Computed values

At the r2SCAN level, Sr_Hf in m-HfO2 (defect charge of -2) (remark: such values missed their lab check) shows an initial-state O 1s binding-energy shift from the perfect crystal (one atom 3.6 Å from the defect's centre) of -0.41 eV and an initial-state O 1s binding-energy shift from the perfect crystal (one atom 4.6 Å from the defect's centre) of -0.68 eV.
At the r2SCAN level, Ga on Zr's site in monoclinic ZrO2 in P21/c (charge -1) (remark: such values missed their lab check) shows an initial-state O 1s binding-energy shift from the perfect crystal (one atom 2.7 Å from the defect's centre) of -0.75 eV, an initial-state O 1s binding-energy shift from the perfect crystal (one atom 3.6 Å from the defect's centre) of -0.19 eV and an initial-state O 1s binding-energy shift from the perfect crystal (one atom 3.7 Å from the defect's centre) of -0.12 eV.
According to r2SCAN, S on O's site next to a vacancy of O in wurtzite ZnO in P63mc (charge +2) (remark: such values missed their lab check) has an initial-state O 1s binding-energy shift from the perfect crystal (one atom 2.9 Å from the defect's centre) of 0.95 eV, an initial-state O 1s binding-energy shift from the perfect crystal (mean over 2 atoms 3.6 Å from the defect's centre) of 1.02 eV, an initial-state O 1s binding-energy shift from the perfect crystal (one atom 3.9 Å from the defect's centre) of 1.07 eV, an initial-state O 1s binding-energy shift from the perfect crystal (mean over 2 atoms 4.2 Å from the defect's centre) of 0.96 eV and an initial-state O 1s binding-energy shift from the perfect crystal (mean over 2 atoms 4.5 Å from the defect's centre) of 0.92 eV.
According to r2SCAN, the H_i-H_i complex in quartz (SiO2) in P3221 (defect charge of 0) (remark: such values missed their lab check) has an initial-state O 1s binding-energy shift from the perfect crystal (mean over 2 atoms 2.4 Å from the defect's centre, the lower in value of 2 sorts there) of -0.08 eV, an initial-state O 1s binding-energy shift from the perfect crystal (mean over 2 atoms 2.4 Å from the defect's centre, the higher in value of 2 sorts there) of -0.01 eV, an initial-state O 1s binding-energy shift from the perfect crystal (mean over 2 atoms 2.5 Å from the defect's centre) of 0.00 eV, an initial-state O 1s binding-energy shift from the perfect crystal (mean over 2 atoms 2.7 Å from the defect's centre) of 0.04 eV and an initial-state O 1s binding-energy shift from the perfect crystal (mean over 2 atoms 4.6 Å from the defect's centre) of -0.07 eV.
According to r2SCAN, the F_O-Al_Hf complex in ZrHfO4 in Pc (polar orthorhombic phase, alternating Hf/Zr (001) layers, charge state 0, O site coordinated by 2 Hf (2.04–2.13 Å) and 1 Zr (2.17 Å)) (remark: such values missed their lab check) has an initial-state O 1s binding-energy shift from the perfect crystal (one atom 2.0 Å from the defect's centre) of -0.16 eV, an initial-state O 1s binding-energy shift from the perfect crystal (one atom 2.2 Å from the defect's centre) of -0.19 eV, an initial-state O 1s binding-energy shift from the perfect crystal (one atom 2.3 Å from the defect's centre) of -0.24 eV, an initial-state O 1s binding-energy shift from the perfect crystal (one atom 2.5 Å from the defect's centre) of -0.30 eV, an initial-state O 1s binding-energy shift from the perfect crystal (one atom 2.7 Å from the defect's centre) of -0.57 eV and an initial-state O 1s binding-energy shift from the perfect crystal (one atom 2.9 Å from the defect's centre, the lower in value of 2 sorts there) of -0.06 eV.